Simulation summary

Formula; Space group; Theory; Shear elastic modulus [GPa]; Young's modulus (Y) [GPa]
orthorhombic perovskite TmScO₃; -; DFT-r2SCAN; 90; 231
Mn₃BN; Cmcm, No. 63; DFT-r2SCAN; 109.2; 263
Cd₂GeS₄; I4̄2m, No. 121; r²SCAN+rVV10; 13.7; 36.5
LuCrC₂; P6₃/mmc, No. 194; DFT-r2SCAN; 135.9; 324
LuSF; Pnma; DFT-r2SCAN; 58.2; 145
Ta₃CAs; Cmcm, No. 63; DFT-r2SCAN; 94; 248
half-Heusler LiCdSb; -; DFT-r2SCAN; 25.6; 63.3
SmTeF; P4/nmm, No. 129; r²SCAN+rVV10; 44.3; 112